Computed values

gaseous CoF(OH) (name: fluoro(hydroxo)cobalt) was studied in ωB97X-D3(BJ), where its Co-F distance equals 1.755 Å, its Co-O distance equals 1.759 Å and its F-Co-O angle equals 174 degrees.